compound	symmetry	system	theory	remark	result	lab value
AlNTi	No. 156	-	r2SCAN meta-GGA	-	E_f -1.3 eV atom⁻¹	-
GdTaO4	P21/c	-	r2SCAN meta-GGA	-	bulk modulus B 154 GPa	-
ScVSi4	Amm2	-	r2SCAN meta-GGA	-	bulk modulus B 118 GPa	-
α-Ga₂O₃	-	-	r2SCAN+U	-	magnetization M 0.0 μB/atom	-
patrónite (S₄V)	-	-	HSE06 hybrid DFT	-	calculated E_gap 2.5 eV	band gap = 1.0 eV (approximate)
Co₃Ni₄Pt(1 1 1) surface	No. 123	-	r2SCAN meta-GGA	-	work function φ 4.7 eV	-
Bi₃GaTe₆	No. 14	-	r2SCAN+rVV10	-	mass per unit volume 6.98 g/cc; signed distance to the hull of all other phases (positive above) 8 meV per atom; E_coh per atom 2.86 eV atom⁻¹	-
Pd₇Te₂V₂	No. 38	double counting: fixed, bands: pbesol, kelvin: 600	PBEsol+DMFT at 600 K with a fixed double counting, paramagnetic	-	PM-state E_gap (DMFT) 0.0 eV; ratio of the DMFT effective mass to the band mass 1.96; DMFT-calculated electronic heat capacity coefficient per f.u. 52.5 mJ/(mol K²); maximum persistent local moment μ_loc (one Cartesian component, paramagnetic DMFT) 1.48 Bohr magnetons; largest instantaneous local magnetic moment along one axis from DMFT 2.37 Bohr magnetons	-
CuO₅Si₂	No. 12	-	r2SCAN+U+rVV10	-	V/N 14 Å³ per atom	-
AgSbTe	No. 14	-	r2SCAN+rVV10	-	mass per unit volume 7.12 g/cc; signed distance to the hull of all other phases (positive above) 38 meV per atom; E_coh per atom 2.86 eV atom⁻¹; density of states at the Fermi level 0.02 per eV per atom	-
BaO₅Ru₂	No. 187	-	r2SCAN meta-GGA	-	E_f -1.7 eV atom⁻¹	-
Ba2Fe2Zn2As3P	P4mm	double counting: fixed, kelvin: 600	PBEsol+DMFT at 600 K with a fixed double counting, paramagnetic	-	PM-state E_gap (DMFT) 0.0 eV; ratio of the DMFT effective mass to the band mass 2.10; DMFT-calculated electronic heat capacity coefficient per f.u. 20.8 mJ/(mol K²); maximum persistent local moment μ_loc (one Cartesian component, paramagnetic DMFT) 1.00 Bohr magnetons; largest instantaneous local magnetic moment along one axis from DMFT 2.09 Bohr magnetons	-
N₂Ta₃	No. 167	-	r2SCAN meta-GGA	-	mass per unit volume 15.45 g/cc; signed distance to the hull of all other phases (positive above) 101 meV per atom; E_coh per atom 7.75 eV atom⁻¹; density of states at the Fermi level 0.45 per eV per atom	-
BiRu2O5	P2/m	-	r2SCAN+rVV10	the magnetic order is undecided	largest site-resolved magnetic moment 0.86 Bohr magnetons; magnetization 0.05 T; magnitude of the spin polarisation P at the Fermi energy 17 %; energy of the lowest non-ferromagnetic order relative to the ferromagnetic state -4 meV per magnetic atom	-
spinel Ge₃N₄	-	-	HSE06 hybrid DFT	-	calculated E_gap 3.4 eV	-
NiAs-type SV	No. 194	without spin polarization	r2SCAN meta-GGA	-	mass per unit volume 5.21 g/cc; E_coh per atom 4.82 eV atom⁻¹; density of states at the Fermi level 0.73 per eV per atom	SV (hexagonal, P63/mmc): density = 4.89 g/cm³ (theoretical density)
Bi₁₂Rh₃Ti	No. 148	-	r2SCAN+rVV10	-	bulk modulus B 74 GPa	-
La₂NiSrTe₅	No. 11	-	r2SCAN meta-GGA	the magnetic order is undecided	largest site-resolved magnetic moment 0.50 Bohr magnetons; magnetization 0.00 T; magnitude of the spin polarisation P at the Fermi energy 0.00 %; energy of the lowest non-ferromagnetic order relative to the ferromagnetic state -2 meV per magnetic atom	-
alpha-B₆O	-	-	r2SCAN+rVV10	-	bulk modulus B 238 GPa	bulk modulus = 180 GPa
CoNi₂Sb₄Ti	No. 156	-	r2SCAN+rVV10	-	V/N 19 Å³ per atom	-
BaTaO3	Pm-3m	-	DFT (PBEsol)	-	bulk modulus B 196 GPa	-
CoMo	No. 123	-	r2SCAN meta-GGA	-	largest site-resolved magnetic moment 1.48 Bohr magnetons; magnetization 0.00 T; magnitude of the spin polarisation P at the Fermi energy 0.00 %; energy of the lowest non-ferromagnetic order relative to the ferromagnetic state -161 meV per magnetic atom	-
Cr₃FeO₆	No. 146	-	r2SCAN+U	-	E_f -2.2 eV atom⁻¹	-
Mg₂O₅Rh₂	No. 1	without spin polarization	r2SCAN+U	-	V/N 10 Å³ per atom	-
Mn₃P₄RuTi	No. 12	-	r2SCAN+rVV10	-	mass per unit volume 5.80 g/cc; signed distance to the hull of all other phases (positive above) 84 meV per atom; E_coh per atom 4.73 eV atom⁻¹; density of states at the Fermi level 0.40 per eV per atom	-
BaBeB4O8	P21	-	r2SCAN meta-GGA	-	mass per unit volume 4.18 g/cc; signed distance to the hull of all other phases (positive above) 27 meV per atom; E_coh per atom 6.57 eV atom⁻¹	-
Li2AcV2O6	Pmma	-	r2SCAN meta-GGA	-	magnetization M 0.0 μB/atom	-
GaN₄PTi	No. 82	-	r2SCAN meta-GGA	-	bulk modulus B 159 GPa	-
Cu₂O₅Ru	No. 10	-	r2SCAN meta-GGA	-	calculated E_gap 0.0 eV	-
Ba₅Fe₄KMgO₁₉RbW₂	No. 186	-	r2SCAN meta-GGA	-	signed distance to the hull of all other phases (positive above) 26 meV per atom	-
Bi₂Nd	No. 64	-	r2SCAN+rVV10	-	mass per unit volume 9.85 g/cc; density of states at the Fermi level 0.29 per eV per atom	-
Bi₃CaMg₅	No. 10	-	r2SCAN meta-GGA	-	E_f -0.4 eV atom⁻¹	-